| formula | space group | case | functional | remark | base-10 logarithm of the number of vacancies per host atom needed to bind half of the phosphorus atoms at 100 °C | base-10 logarithm of the number of vacancies per host atom needed to bind half of the phosphorus atoms at 400 °C | base-10 logarithm of the number of vacancies per host atom needed to bind half of the phosphorus atoms at 800 °C |
|---|---|---|---|---|---|---|---|
| titanium nitride Ti2N | P42/mnm, #136 | bound P–vacancy pair, with the vacancy on the N site, | PBEsol on rescaled r2SCAN geometries | not checked against measurements; the lowest interstitial has a host atom off its site, which may take a high barrier to reach; in the undisturbed crystal it would dissolve less, bind to vacancies more strongly and perhaps move faster | -26.9 | -14.7 | -9.1 |